First-principles data

HSE06-D3(BJ)//r2SCAN+rVV10 predicts that the reaction Ru(tmm)(CO)3 → Ru(tmm)(CO)2* + CO (Ru(tmm)(CO)3 = tricarbonyl(trimethylenemethane)ruthenium) at a full inhibitor layer of butyl(dimethylamino)dimethylsilane (bound by SiMe2(nBu)(NMe2) + H* → SiC6H15* + C2H7N; 0.7 per nm²) on methylated amorphous SiO2 (a model of SiOCH), with 2.8 Si-CH3 and 1.4 OH per nm² (1.45 nm² cell) (remark: not checked against measurements; from a constrained structure, not a true saddle; one patch of a glass that a learned potential made; the slab may have a lower form) has a ΔE$_{TS}$ (vs. separated reactants) of 1.32 eV, an E$_{TS}$ − E$_{IS}$, with the adsorbed state as initial state (IS) of 1.99 eV and a shift of the transition-state energy by the inhibitor, inhibited less uninhibited surface, each at its best site of 0.16 eV.